Simulation summary

Si2OCl6 [C2/c]; r²SCAN+rVV10; formation energy -1.74 eV per atom
magnesium bismuthate [Pbcn]; r2SCAN meta-GGA; formation energy -1.37 eV per atom